Computed values

AlRh (Pm-3m), tantalum diffusion by exchange with a vacancy, occupying the Rh lattice site, associated with a missing Rh atom
functional: PBEsol on r2SCAN geometries
μ(Ta) in the lowest-energy state: 0 μB